gas-phase dissociative electron attachment e⁻ + InMe2(nBu) → InMe2⁻ + nBu by r2SCAN-D4//ωB97X-D3(BJ) (remark: not checked against measurements) -> 0 K thermochemical threshold energy 1.08 eV
process SnH<sub>2</sub>Br(g) + e⁻ → SnHBr(g) + H⁺(g) + 2e⁻ by PBE0-D3(BJ)//ωB97X-D3(BJ) (remark: not checked against measurements) -> 0 K thermochemical threshold energy 15.22 eV
electron-induced heterolytic cleavage AsI<sub>3</sub> → AsI<sub>2</sub>⁺ + I⁻ in the gas phase by ωB97M-V//ωB97X-D3(BJ) (remark: not checked against measurements) -> 0 K thermochemical threshold energy 6.95 eV
the gas-phase dissociative electron attachment e⁻ + BHFCl → BFCl + H⁻ by CCSD(T)//ωB97X-D3(BJ) (remark: not checked against measurements) -> 0 K thermochemical threshold energy 3.81 eV
dissociative electron ionisation of an isolated CF<sub>2</sub>=CH molecule into C<sub>2</sub>HF⁺, atomic fluorine and 2 outgoing electrons, parent molecule: 2,2-difluorovinyl radical by PBE0-D3(BJ)//ωB97X-D3(BJ) (remark: not checked against measurements) -> 0 K thermochemical threshold energy 13.84 eV
the gas-phase dissociative ionization e⁻ + TaF3(OH) → TaF2(OH)⁺ + F + 2 e⁻ by CCSD(T)//ωB97X-D3(BJ) (remark: not checked against measurements) -> 0 K thermochemical threshold energy 13.21 eV
gas-phase dissociative electron attachment e⁻ + SnCl3(StBu) → SnCl3 + StBu⁻ by r2SCAN-D4//ωB97X-D3(BJ) (remark: not checked against measurements) -> 0 K thermochemical threshold energy 0.72 eV
gas-phase dissociative ionization e⁻ + iPr → CH3CH + CH3⁺ + 2 e⁻, parent molecule: isopropyl radical by r2SCAN-D4//ωB97X-D3(BJ) (remark: not checked against measurements; a ground state's spin is unsure) -> 0 K thermochemical threshold energy 14.08 eV
gas-phase NH<sub>2</sub>⁺ formation via e⁻ + Si(NH<sub>2</sub>)<sub>3</sub> → Si(NH<sub>2</sub>)<sub>2</sub> + NH<sub>2</sub>⁺ + 2e⁻ by r2SCAN-D4//ωB97X-D3(BJ) (remark: not checked against measurements) -> 0 K thermochemical threshold energy 13.59 eV
gas-phase ion-pair formation e⁻ + InF3(thf) → InF3⁻ + THF⁺ + e⁻, thf: tetrahydrofuran by r2SCAN-D4//ωB97X-D3(BJ) (remark: not checked against measurements) -> 0 K thermochemical threshold energy 7.69 eV
gas-phase dissociative electron attachment e⁻ + PdCp(NH2) → PdCp⁻ (rearranged) + NH2 by r2SCAN-D4//ωB97X-D3(BJ) (remark: not checked against measurements) -> 0 K thermochemical threshold energy 1.12 eV
dissociative ionization of gaseous Mg(OAc) by electron impact yielding Mg⁺ + OAc + 2 e⁻ by PBE0-D3(BJ)//ωB97X-D3(BJ) (remark: not checked against measurements) -> 0 K thermochemical threshold energy 11.09 eV
the gas-phase ion-pair formation e⁻ + EtNH2 → C2H5⁺ + NH2⁻ + e⁻, parent molecule: ethylamine by B2GP-PLYP-D3(BJ)//ωB97X-D3(BJ) (remark: not checked against measurements) -> 0 K thermochemical threshold energy 10.93 eV
gas-phase ion-pair formation e⁻ + CH2(SiMe3)2 → (CH3)3SiCHSi(CH3)3⁺ (rearranged) + H⁻ + e⁻, parent molecule: bis(trimethylsilyl)methane by r2SCAN-D4//ωB97X-D3(BJ) (remark: not checked against measurements) -> 0 K thermochemical threshold energy 9.44 eV
gas-phase dissociative ionization e⁻ + HfEtCl → HfCl + C2H5⁺ + 2 e⁻ by B2GP-PLYP-D3(BJ)//ωB97X-D3(BJ) (remark: not checked against measurements; the spin-orbit correction may lower a closed shell slightly too much; spin-contaminated) -> 0 K thermochemical threshold energy 11.04 eV
gas-phase dissociative electron attachment e⁻ + Si(nBu)F2 → SiF2 + nBu⁻ by CCSD(T)//ωB97X-D3(BJ) (remark: not checked against measurements) -> 0 K thermochemical threshold energy 1.61 eV
gas-phase dissociative ionization e⁻ + Ge(O)Me → GeMe + O⁺ + 2 e⁻ by r2SCAN-D4//ωB97X-D3(BJ) (remark: not checked against measurements) -> 0 K thermochemical threshold energy 18.57 eV
gas-phase dissociative electron attachment e⁻ + PCl2(OiPr) → PCl(OiPr)⁻ + Cl by PBE0-D3(BJ)//ωB97X-D3(BJ) (remark: not checked against measurements) -> 0 K thermochemical threshold energy 2.58 eV
the gas-phase dissociative electron attachment e⁻ + SiFClBr → SiFBr⁻ + Cl by r2SCAN-D4//ωB97X-D3(BJ) (remark: not checked against measurements) -> 0 K thermochemical threshold energy 1.99 eV
the gas-phase dissociative electron attachment e⁻ + SnF(NH2) → SnF + NH2⁻ by ωB97M-V//ωB97X-D3(BJ) (remark: not checked against measurements) -> 0 K thermochemical threshold energy 2.66 eV
dissociative electron capture by gaseous YH<sub>2</sub>(OH) to give YH(OH) + H⁻ by PBE0-D3(BJ)//ωB97X-D3(BJ) (remark: not checked against measurements) -> 0 K thermochemical threshold energy 2.26 eV
process HONO(g) + e⁻ → N(OH)(g) + O⁺(g) + 2e⁻, parent molecule: nitrous acid by B2GP-PLYP-D3(BJ)//ωB97X-D3(BJ) (remark: this method's mean absolute error is over its lab check's limit) -> 0 K thermochemical threshold energy 18.95 eV
the gas-phase ion-pair formation e⁻ + SeH(NH2) → Se(NH2)⁺ + H⁻ + e⁻ by r2SCAN-D4//ωB97X-D3(BJ) (remark: not checked against measurements) -> 0 K thermochemical threshold energy 10.64 eV
gas-phase dissociative ionization e⁻ + PCl2(OEt) → PCl2⁺ + OEt + 2 e⁻ by CCSD(T)//ωB97X-D3(BJ) (remark: not checked against measurements; a structure keeps a stray imaginary mode) -> 0 K thermochemical threshold energy 12.40 eV